DFT (r2SCAN) predicts that Sr<sub>3</sub>BiMn<sub>3</sub>N<sub>3</sub> (space group Fmmm) has a largest atomic moment of 3.36 μB and a magnetisation of 0.00 T.
r2SCAN+U gives Li<sub>2</sub>Ni<sub>3</sub>F<sub>8</sub> (space group P6<sub>3</sub>mc) (remark: the magnetic order is undecided) a largest atomic moment of 1.74 μB, a magnetisation of 0.00 T and a lead of parallel spins over the best other order of 0.0 meV per magnetic atom.
DFT (r2SCAN) predicts that MnPdSi (space group P-62m) has a largest atomic moment of 3.71 μB, a magnetisation of 0.00 T, a size of the spin polarisation at Fermi level of 0.0 % and a lead of parallel spins over the best other order of -5 meV per magnetic atom.
r2SCAN+U gives Pt2CrO6 (space group C2/m) (remark: the magnetic order is undecided) a largest atomic moment of 2.09 μB, a magnetisation of 0.24 T, a size of the spin polarisation at Fermi level of 86 % and a lead of parallel spins over the best other order of 1 meV per magnetic atom.
DFT (r2SCAN) predicts that LiMn<sub>2</sub>ZnN (space group P4/mmm) has a largest atomic moment of 3.12 μB, a magnetisation of 0.00 T, a size of the spin polarisation at Fermi level of 0.0 % and a lead of parallel spins over the best other order of -126 meV per magnetic atom.
DFT (r2SCAN) predicts that NaFe<sub>2</sub>O<sub>3</sub> (space group P-3m1) has a largest atomic moment of 3.54 μB, a magnetisation of 0.00 T and a size of the spin polarisation at Fermi level of 0.0 %.
DFT (r2SCAN) predicts that EuTa<sub>4</sub>N<sub>5</sub> (space group P6<sub>3</sub>/mmc) has a largest atomic moment of 6.46 μB, a magnetisation of 0.00 T, a size of the spin polarisation at Fermi level of 0.0 % and a lead of parallel spins over the best other order of 0.0 meV per magnetic atom.
DFT (r2SCAN) gives Ba2Mn2O5 (space group C2) a largest atomic moment of 3.11 μB, a magnetisation of 0.00 T and a lead of parallel spins over the best other order of -86 meV per magnetic atom.